Calculated properties

Compound & Space group & Method & Tuned amount of Fock exchange in the short range [%] & ⟨r²⟩ − ⟨r⟩² of the Wannier function used for tuning [Å²] \\
\hline
KVO2(TeO3) & Pna21 & an optimally tuned hybrid (PBE-based) & 24.3 & 1.10 \\
TlAlO2 & R32 & an optimally tuned hybrid (PBE-based) & 27.5 & 1.25 \\
Rb$_2$SiS$_3$ & C2/m & an optimally tuned hybrid (PBE-based) & 38.0 & 2.91 \\
Cs$_3$Hg$_2$F$_7$ & I4/mmm & an optimally tuned hybrid (PBE-based) & 39.0 & 0.62 \\